Calculated properties

| Crystal | Case | Method | Remark | Result |
|---|---|---|---|---|
| CCO/Ru(101̄5) | - | RPBE//rev-vdW-DF2 | the same calculation in rev-vdW-DF2 missed its lab check | energy of formation from CH₄(g), H₂O(g) and H₂(g) 3.03 eV |
| CH₃C(CH)N/Mo(111) | - | RPBE//rev-vdW-DF2 | the same calculation in rev-vdW-DF2 missed its lab check | energy of formation from CH₄(g), NH₃(g) and H₂(g) 2.68 eV |
| one added water molecule (whole or as two hydroxyls) in amorphous InGaZnO4 of low density (5.24 g/cm³) | mean over sites beside voids, Fermi level at the conduction band minimum, against water vapour | r2SCAN | a learned potential made the glass; not checked against measurements, and a related check on crystals missed; without dispersion | formation energy (charge 0, as two hydroxyls) -1.25 eV; formation energy (charge 0, as a whole molecule) -1.02 eV |